Calculated properties

formula & system & functional & remark & result \\
\hline
gaseous CoEt(CO)4 & name: tetracarbonyl(ethyl)cobalt & binary-encounter-Bethe (BEB) theory on Hartree-Fock orbitals with an ωB97M-V threshold & not checked against measurements; its ionization threshold is unsure & peak total electron-impact ionization cross section 18.0 Å²; electron energy at the peak of the ionization cross section 99 eV \\
gaseous SBr2 & name: sulfur dibromide & binary-encounter-Bethe (BEB) theory on G0W0 levels//ωB97X-D3(BJ) & this method missed its lab check & peak total electron-impact ionization cross section 12.3 Å² \\